DFT results

[r²SCAN with HSE06 band edges] TiNi3/3C-SiC(110) (remark: this method failed its lab check): Schottky barrier to the conduction band = 0.61 eV, Schottky barrier to the valence band = 1.62 eV
[r²SCAN with HSE06 band edges] Pt2Ga3/GaN(10-10) (remark: this method failed its lab check): Schottky barrier to the conduction band = 1.17 eV, Schottky barrier to the valence band = 1.99 eV
[r²SCAN with HSE06 band edges] Nb6C5/4H-SiC(0001) (remark: this method failed its lab check): Schottky barrier to the conduction band = 0.48 eV, Schottky barrier to the valence band = 2.65 eV
[r²SCAN+rVV10 with HSE06 band edges] cubic LaMg(111) on top of cubic HfO2(111) (remark: this method failed a lab check: a barrier's change between two metals on one substrate): Schottky barrier to the conduction band = 1.08 eV, Schottky barrier to the valence band = 4.35 eV
[r²SCAN+rVV10 with HSE06 band edges] Fe2P-type Pd2Si(11-21) on top of rutile-type CoF2(101) (remark: this method failed a lab check: a barrier's change between two metals on one substrate): Schottky barrier to the conduction band = 2.47 eV, Schottky barrier to the valence band = 2.50 eV
[r²SCAN+rVV10 with HSE06 band edges] cubic LuMg(100) on top of t-ZrO2(001) (remark: this method failed a lab check: a barrier's change between two metals on one substrate): Schottky barrier to the conduction band = 0.86 eV, Schottky barrier to the valence band = 4.83 eV
[HSE06] C49-TiSi2(131)/Si(111):Ir_Ti, interface site, 1.3 × 10¹⁴ atoms per square centimeter (remark: another sort of site lies lower; an idealized interface; the same calculation in r2SCAN failed its lab check): n-type Schottky barrier height = 0.75 eV, hole Schottky barrier height = 0.40 eV
[r²SCAN+rVV10 with HSE06 band edges] cubic TmMg(110) on top of monoclinic NiPS3(001) (remark: this method failed a lab check: a barrier's change between two metals on one substrate; 4f levels left out): Schottky barrier to the conduction band = 1.20 eV, Schottky barrier to the valence band = 1.79 eV
[r²SCAN+rVV10 with HSE06 band edges] orthorhombic TiGe2(111) on top of tetragonal CuAlS2(101) (remark: this method failed a lab check: a barrier's change between two metals on one substrate): Schottky barrier to the conduction band = 1.62 eV, Schottky barrier to the valence band = 1.52 eV
[r²SCAN+rVV10 with HSE06 band edges] tetragonal Sr2Nb5O9(001) on top of orthorhombic LaYO3(100) (remark: this method failed a lab check: a barrier's change between two metals on one substrate): Schottky barrier to the conduction band = 2.22 eV, Schottky barrier to the valence band = 4.14 eV
[r²SCAN+rVV10 with HSE06 band edges] Pt(100)–monolayer MoSe2 interface (remark: this method failed a lab check: a barrier's change between two contacts, against spectra): Schottky barrier to the conduction band = 0.981 eV, Schottky barrier to the valence band = 0.824 eV
[r²SCAN+rVV10 with HSE06 band edges] hexagonal Ti3Se4(10-10) on top of orthorhombic MgSiN2(010) (remark: this method failed a lab check: a barrier's change between two metals on one substrate): Schottky barrier to the conduction band = 2.74 eV, Schottky barrier to the valence band = 2.85 eV
[r²SCAN with hybrid band edges] film of a-Y0.9Nb0.1O0.97N0.42 on GaN (remark: a learned potential made the glass; this method failed a lab check: barrier for electrons): electron tunneling barrier = 1.059 eV
[r²SCAN with hybrid band edges] film of a-Sc0.9Al0.1O1.5 on GaAs (remark: a learned potential made the glass; this method failed its lab check): electron tunneling barrier = 2.293 eV, hole tunneling barrier = 2.436 eV
[r²SCAN+rVV10 with HSE06 band edges] hexagonal YCu5(10-10) on top of TiO2(101) (I4_1/amd) (remark: this method failed a lab check: a barrier's change between two metals on one substrate): Schottky barrier to the conduction band = 0.06 eV, Schottky barrier to the valence band = 3.53 eV
[r2SCAN] P in place of Si at the interface of NiSi(101) on Si(111), 1.95×10¹⁴ per cm² (remark: an idealized interface; this method failed its lab check): n-type Schottky barrier height = 0.41 eV, hole Schottky barrier height = 0.37 eV